Calculated properties

According to r2SCAN, F on O's site next to Mg on Al's site in rhombohedral LaAlO3 in R-3c (in its lowest form at each charge) (remark: rough, as the host's stress is far from linear; not checked against measurements) has a lowest principal value of the elastic dipole (positive if it expands the crystal) (charge 0) of 7.1 eV, a middle principal value of the elastic dipole (positive if it expands the crystal) (charge 0) of 8.5 eV and a highest principal value of the elastic dipole (positive if it expands the crystal) (charge 0) of 9.3 eV. According to finite-field PBEsol, those unreacted O-H bonds that were held in place (4 per cell) around the step O-Ru(EtCp)* + N2H4 → O-Ru(NHNH2)* + EtCpH (earlier: Ru(EtCp)(dmpd) binds at O-H and loses dmpd as Hdmpd; dmpd = 2,4-dimethylpentadienyl) on Q³ α-cristobalite SiO2(101) surface (4.9 SiOH nm⁻²) (1.6 nm² cell) (remark: not checked against measurements; another conformer than in r2SCAN+rVV10; the product may have lower forms; each bond is taken as a local mode) has a summed infrared intensity of their stretches (after the step, field normal to the surface) of 17 km/mol. At the r2SCAN level, antimony hopping between interstitial positions in NiSi in Pnma, #62 (axes b < a < c) shows a Bader charge of Sb (in the lowest state) of 0.38 e, a magnetic moment of Sb (in the lowest state) of 0 μB, a relaxation volume (in the lowest state) of 29.8 Å³, a shortest Sb-Ni distance (in the lowest state) of 2.41 Å and a shortest Sb-Si distance (in the lowest state) of 2.79 Å. At the HSE06 level, a scandium dopant on a germanium site (Sc_Ge) in quartz-type GeO2 (remark: a further charge may be stable; not checked against measurements) shows a highest stable charge of 3 e and a lowest stable charge of -1 e. According to PBE0-D3(BJ)/SMD//B3LYP-D4, the aqueous cleavage of the Si-N bond of SiF3-N(SiH3)2 (a cluster model of silicon nitride) by OH⁻ (no further explicit waters, etchant at 1 mol/L, associative path) (remark: this method missed its lab check; with so few waters the separated reactants lie too high, so the etchant seems too reactive) has a Gibbs energy of the reactant complex relative to the separated reactants (25 °C) of 16.9 kJ/mol, a Gibbs energy of the intermediate relative to the separated reactants (adduct, 25 °C) of -131.9 kJ/mol, a Gibbs energy of the second transition state relative to the separated reactants (Si-N breaks and H transfer, 25 °C) of -40.3 kJ/mol and a Gibbs energy of the product complex relative to the separated reactants (25 °C) of -112.8 kJ/mol. At the r2SCAN level, Zr-doped Σ11 (113)[1-10] symmetric tilt grain boundary in bcc Mo (substituting for Mo 2.7 Å from the boundary plane, one solute atom per 0.99 nm²) (remark: this method missed its lab check) shows a segregation energy from a substitutional site in bulk Mo (negative if bound) of -0.39 eV. According to PBEsol ΔSCF on r2SCAN+rVV10 geometries, a surface Al atom (bonded to 3 N, and to O of the adsorbate; level with the adsorbate-free surface's top heavy atom; one of 5 alike) beside reacted W(CO)6 (split into C6O5W (on Al and N) and O (on Al)) on pristine AlN (10-10) facet (coverage 1.08 per nm²) (remark: its lab check passed, but had no case like this; other products may be lower) has a core-level Al 2p3/2 binding-energy shift (relative to the substrate's own line) of 0.59 eV. At the r2SCAN level, a Zn atom (bonded to 4 O at 1.94 to 2.07 Å) in amorphous In-Zn oxide (In:Zn = 2:1) (defect-free, quenched sample 3) (remark: such values missed their lab check; a learned potential made the glass) shows a quadrupole coupling C_Q of ⁶⁷Zn of 9.5 MHz and a field-gradient asymmetry η of 0.87. At the HSE06 ΔSCF on r2SCAN+rVV10 geometries level, a surface Hf atom (bonded to 4 O and 2 F, and to O of the adsorbate; 1.0 Å below the adsorbate-free surface's top heavy atom) beside intact adsorbed RuO4 on fluorinated monoclinic HfO2(001), with 7.6 bridging F per nm² (coverage 0.95 per nm²) (remark: its lab check passed, but had no case like this; one of several forms of this termination; the surface is metastable, as it has a lower form; its calibration, in a metal, may not carry over; less sure for a transition metal in a compound) shows a core-level Hf 4f7/2 binding energy (from the vacuum level of the adsorbate-free surface, calibrated to one measured line) of 22.74 eV. At the r2SCAN+rVV10 level, substitutional N_O defect at the (010) 180° domain wall of Pca2_1 Hf0.5Zr0.5O2 (with the tetragonal pattern kept and the polar layers in register, cations ordered in planes that alternate along c, at -1% biaxial strain across the polar axis, charge -1, defect at (0.25, 0.75, 0.25) of the non-polar parent's cell, 3-fold O site, one defect per 53 Å² of wall) shows a shortest bond of N (at its best place at the wall) of 2.05 Å, a Bader charge of N (at its best place at the wall) of -1.74 e, a shortest bond of N (in its preferred domain) of 1.98 Å and a Bader charge of N (in its preferred domain) of -1.66 e. At the r2SCAN+rVV10//rev-vdW-DF2 level, the reaction Si2Cl6* → SiCl2SiCl3* + Cl* on Si-terminated NbSi2(10-12) precovered with 5.2 Br per nm² (1.53 nm² cell) (remark: the same calculation in rev-vdW-DF2 missed its lab check on clean surfaces' barriers; DFT didn't follow the whole path; it binds differently on the clean surface) shows an energy of the transition state less that on the clean surface, both relative to the gas of 0.64 eV. According to PBEsol + Kubo-Greenwood, Sn randomly substituted for Al in Al in Fm-3m, #225 (5.8 per 100 lattice sites, atoms at rest, averaged over directions) has a residual resistivity of 2.1 μΩ cm and a residual resistivity per defect concentration of 0.36 μΩ cm per % of sites. According to r2SCAN, an O atom (bonded to 2 In and 1 Ga; 2.66 Å from the defect) at interstitial H (charge -1; as H on metal; nearest metals Ga at 1.6 Å, Ga at 1.8 Å, Ga at 2.8 Å, In at 3.0 Å and Ga at 3.2 Å) in amorphous indium gallium zinc oxide with an atomic ratio of In:Ga:Zn = 1:2:1 (remark: not checked against measurements; a learned potential made the glass; usually not the lowest form at this charge; without the cell's charged background, about 0.2 eV higher per unit of positive charge; with the core hole its sign may differ) has an initial-state O 1s binding-energy shift (relative to its element's mean in the defect-free film) of 0.15 eV and an initial-state O 1s binding-energy shift (relative to the same atom without the defect) of -0.04 eV. At the optB88-vdW//rev-vdW-DF2 level, atomic H on PtSi(011) (axes b < a < c, Si-terminated) precovered with 5.1 CH3 per square nanometre (1.58 nm² cell) (remark: the same calculation in rev-vdW-DF2 missed its lab check on clean surfaces) shows a formation energy (against H2(g)) of 0.08 eV and a change in adsorption energy from the clean surface (positive if weaker) of 0.72 eV. According to r2SCAN, an O atom (bonded to 3 In and 1 Zn; to 4 In and 1 Zn without the defect; 3.62 Å from the defect) at an O vacancy holding one H (charge -1; as H on metal; the missing O was bonded to 4 In; nearest metals In at 1.9 Å, In at 2.0 Å, In at 2.3 Å, In at 2.9 Å and Zn at 3.7 Å) in amorphous In-Zn oxide (In:Zn = 5:1) (remark: not checked against measurements; a learned potential made the glass; it may ionize in a larger cell; metals trap two of the electrons, and in HSE06 such forms are almost never as stable as charge +1; without the cell's charged background, about 0.2 eV higher per unit of positive charge; with the core hole its sign may differ) has an initial-state O 1s binding-energy shift (relative to its element's mean in the defect-free film) of -0.47 eV and an initial-state O 1s binding-energy shift (relative to the same atom without the defect) of -0.30 eV. At the r2SCAN+rVV10 with HSE06 band edges level, a tin dopant on a tellurium site (Sn_Te) in Bi3SbTe6 in R-3m, #166 (an ordered alloy, on the 6c site with 3 Bi neighbours at a mean 3.07 Å) (remark: a charge may not be stable; spin-orbit coupling matters here, and is left out; this method missed its lab check) shows a transition level above valence band (+4/0) of 0.20 eV and a transition level below conduction band (+4/0) of 0.50 eV. At the rev-vdW-DF2 level, Al(MeCp) adsorbed on Al-terminated D023-ZrAl3(110) shows a zero-point energy change on adsorption of 0.03 eV, a net Bader charge on the adsorbate of 0.02 e, a work function change on adsorption (one adsorbate per 1.47 nm²) of -0.52 eV and a highest harmonic wavenumber of the adsorbate of 3147 cm-1. According to r2SCAN, heavily doped GaAs (F-43m) with 1.56% substitution of Ga by Pb ([Pb] = 3.4×10²⁰ cm⁻³) (periodic array of neutral dopants, at the undoped r2SCAN lattice, no spin-orbit coupling) (remark: not checked against measurements; its carriers are neither clearly free nor bound) has an energy of the conduction valley at L relative to the band edge (undoped host) of 0.410 eV. At the PBEsol on HSE06 geometries level, molybdenum in an interstitial position (Mo_i) in wurtzite GaN in P63mc, #186 (charge +2, spin 1, about Cs symmetry, nucleus: Mo with 6 N at 2.08 to 2.43 Å and 5 Ga at 2.31 to 2.69 Å, part of the defect and with the most spin) (remark: not checked against measurements) shows a quadrupole coupling eQVzz/h of ⁹⁵Mo of 3.50 MHz. At the LAK on r2SCAN geometries level, an H atom (of a hydroxyl; nearest O at 0.979 and 2.10 Å; its O has Ga at 1.87 Å (which has 4 O), Zn at 2.06 Å (4 O), Ga at 2.32 Å (6 O)) at an O vacancy holding two H (charge +2; as one H on metal and a hydroxyl; the missing O was bonded to 2 Ga and 1 Zn; nearest metals Ga at 1.7 Å, Zn at 2.0 Å, Ga at 2.5 Å, Zn at 2.9 Å and Ga at 3.1 Å) in amorphous Ga-Zn-O with Ga:Zn = 2:1 (remark: such values missed their lab check, which had only other elements; a learned potential made the glass; includes a lasting rearrangement of the glass) shows a quadrupole coupling C_Q of ²H of 0.254 MHz and a field-gradient asymmetry η of 0.02. According to HSE06, a Si dangling bond (backed by three C) with N in place of the Si near the interface of SiO2 on the polar faces of 4H-SiC (model 3) (0.7 Å into the 4H-SiC from interface 1, the Si face, (0001), of 4H-SiC against SiO2) (remark: one site in one model; this method missed its lab check) has a transition level above valence band of 4H-SiC (+1/0) of 0.80 eV. According to r2SCAN, Re on Al's site in alpha-Al2O3 in R-3c (in its lowest form at each charge) (remark: not checked against measurements) has a relaxation volume (charge -1, Fermi level at the valence band top) of 10.2 Å³ and a relaxation volume (charge -1, Fermi level at the conduction band bottom) of 2.3 Å³. According to PBEsol, the band of the Si-O stretch of OH bonded to Si (mixed with the rock of CH3 bonded to Si; 2 modes per cell) at the reacting site after the step O-H* + SiMe3(NMe2) → O-SiMe3* + HNMe2 on 4H-SiC(0001), with one OH on each top Si atom (1.0 nm² cell) (remark: an idealized termination; the product may have lower forms) has a mean length of the stretching bonds of 1.664 Å. At the transition-state theory on PBEsol with r2SCAN+rVV10's prefactor level, the Sb monomer at an A step (square microfacet) on Ir(111) (remark: the same calculation in r2SCAN+rVV10 missed its lab check on barriers) shows a rate per path of descending the step by a hop (25 °C) of 1.6e+08 s⁻¹, a rate per path of descending the step by a hop (100 °C) of 1.1e+09 s⁻¹, a rate per path of descending the step by a hop (250 °C) of 9.3e+09 s⁻¹ and a rate per path of descending the step by a hop (400 °C) of 3.1e+10 s⁻¹. At the r2SCAN+rVV10 level, the reaction Ge-Ge + HF → Ge-F + H-Ge of one molecule with one Ge-Ge bond in amorphous GeSe (at one 2.5 Å bond picked as typical, with the attacked Ge bonded to 2 Se and 2 Ge, and the leaving Ge to 2 Se and 2 Ge at angles of 92°, 99° and 144° to the bond, with the molecule beside it, before it reacts) (remark: a learned potential made the glass) shows a distance from the attacked Ge to the leaving Ge of 2.50 Å, a distance from the attacked Ge to the molecule's F of 4.49 Å, a distance from the molecule's F to the transferred H of 0.97 Å and a distance from the leaving Ge to the transferred H of 4.19 Å. According to r2SCAN+rVV10//rev-vdW-DF2, the reaction Al(C2H5)(acac)* → Al(C2H5)* + acac* on Al-terminated Ni2Al3(10-11) (acac: acetylacetonate) (remark: the same calculation in rev-vdW-DF2 missed its lab check) has an activation barrier from the adsorbed reactant of 1.44 eV. According to rev-vdW-DF2//r2SCAN+rVV10, the reaction O-H* + Zr(MeCp)2Me(OMe) → O-Zr(MeCp)2Me* + MeOH (first ligand exchange) on hydroxylated monoclinic-phase ZrO2(-111) at 4.5 bridging OH per nm² (1.33 nm² cell) (remark: not checked against measurements; includes a rearrangement of the surface) has an adsorption energy before reaction (negative if bound) of -1.44 eV. According to LAK ΔSCF on r2SCAN geometries, an O atom (of a hydroxyl; neighbours Ga at 1.84 Å (which has 4 O), Ga at 1.89 Å (5 O); H at 1.027 Å; 1.03 Å from the defect) at interstitial H (charge +1; as a hydroxyl; nearest metals Ga at 2.3 Å, Ga at 2.5 Å, In at 2.8 Å, Ga at 2.8 Å and In at 3.3 Å) in amorphous In-Ga-O with In:Ga = 1:5 (remark: a learned potential made the glass; includes a lasting rearrangement of the glass; without the cell's charged background, about 0.2 eV higher per unit of positive charge) has a core-level O 1s binding-energy shift (relative to its element's mean in the defect-free film) of 1.12 eV. According to PBEsol ΔSCF on HSE06 geometries, a Ga atom (bonded to 4 O at 1.84 to 1.97 Å; 2.0 Å from the defect's centre; 2.4 Å into the amorphous InGaZnO4 from the interface) at an O vacancy (charge +2; 2.2 Å into the amorphous InGaZnO4 from the interface) in a stack of amorphous SiO2 on an amorphous InGaZnO4 substrate (remark: atoms' shifts narrowly missed their lab check; one small model of the interface; includes a wider rearrangement of the stack; an unsure alignment; the defect has rebonded away from its first site) has a core-level Ga 2p binding-energy shift (relative to the same atom without the defect) of 0.25 eV, an initial-state part of the Ga 2p shift (relative to the same atom without the defect) of 0.30 eV and a final-state (screening) part of the Ga 2p shift (relative to the same atom without the defect) of -0.05 eV. At the r2SCAN molecular dynamics level, the recoil ejection of SiF from the surface of Si(100)-(2×1) surface with one OH and one H per dimer (all OH on one side of the dimer row) after substitution of F for OH at 0.8 sites/nm² (kick along the outward normal to the group SiF as a whole, which has 3 Si-Si bonds to the surface and whose Si lies 2.11 Å below the highest atom, 1.18 nm² cell at 0 K, one trajectory after a recoil of 8.701 eV) shows a rise of the SiF (at 101.8 fs) of 3.53 Å and a rise of the SiF (at 128.8 fs) of 4.02 Å. At the r2SCAN level, the nitrogen–vacancy complex (N_P–Vac_P) in zinc-blende GaP in F-43m, #216 (charge +3, Cs symmetry, atom: the defect's N, with 4 Ga as neighbours) shows a single-atom (Einstein) wavenumber (stiffest axis, with all other atoms held) of 542 cm-1, a single-atom (Einstein) wavenumber (middle axis, with all other atoms held) of 462 cm-1 and a single-atom (Einstein) wavenumber (softest axis, with all other atoms held) of 415 cm-1. At the rev-vdW-DF2 level, the reaction H2* → 2 H* on Ru(0001) precovered with 2.9 PF3 per nm² (1.02 nm² cell) (remark: this method missed its lab check on clean surfaces' barriers) shows an activation barrier from the adsorbed reactant of 0.04 eV, a reverse activation barrier from the separately adsorbed products of 0.69 eV, an energy of the transition state relative to the gas-phase reactant of -0.49 eV and an energy of the transition state less that on the clean surface, both relative to the gas of -0.01 eV.